Compound, Space group, Case, Functional, Remark, Surface energy γ [J/m²]
aluminum niobium carbide (AlNbC₂), R3̄m, "(112̄0) surface plane, 7.8 Å film", r²SCAN, -, 2.9
nickel tin selenide (Ni₆SnSe₂), I4mm, "(100) surface plane, 7.3 Å film", r²SCAN, -, 1.3
Ca-Au-Al compound CaAu₂Al, Pnma, "(100) surface plane, 3.7 Å film", DFT-LDA, doubtful: it includes the strain energy of another functional's geometry, 1.3
Sr-Cu-Bi compound SrCuBi, R3m, "(112̄0) surface plane, 9.1 Å film", GGA-PBEsol, -, 0.7
Ta-Nb-W compound TaNb₂W₈, C2/m, "(100) surface plane, 7.8 Å film", PET-MAD-S 1.6 (machine-learned potential), -, 3.4
sodium beryllium phosphide (NaBeP), P4/nmm, "(100) surface plane, 5.6 Å film", GGA-PBEsol, -, 0.7
Mo-Fe-Pt-Ni compound MoFePtNi, I4̄m2, "(100) surface plane, 3.6 Å film", r²SCAN, doubtful, 2.5
Mg-Sc-Ni-Cu compound MgScNiCu, F4̄3m, "(110) surface plane, 8.8 Å film", DFT-LDA, doubtful: it includes the strain energy of another functional's geometry, 1.7
barium tin nitride (Ba₃SnN), P6₃/mmc, "(112̄0) surface plane, 15.1 Å film", r2SCAN+SOC, doubtful: it includes the strain energy of another functional's geometry, 0.5
La2Ni3, Cmce, "(110) surface, 8.8 Å film", PET-OMat-S (machine-learned potential), -, 0.9
SeSr₃Te₂, Immm, "(001) surface plane, 13.8 Å film", optB88-vdW, doubtful: it includes the strain energy of another functional's geometry, 0.8
L21 InPd₂Zr, -, "(110) surface plane, 4.6 Å film", GGA-PBEsol, -, 1.5
PPd₄Si, I4₁/amd, "(110) surface plane, 4.0 Å film", r²SCAN, -, 1.1
Ba-Mg-Au compound BaMg₂Au, R3m, "(112̄0) surface plane, 4.8 Å film", PET-OMAD-S (machine-learned potential), -, 0.5
calcium zirconium phosphide (CaZrP), P4/nmm, "(100) surface plane, 18.5 Å film", PET-OMAD-S (machine-learned potential), -, 1.2
strontium yttrium telluride (Sr₄YTe₅), I4/m, "(110) surface plane, 7.2 Å film", PET-OMAD-S (machine-learned potential), -, 0.5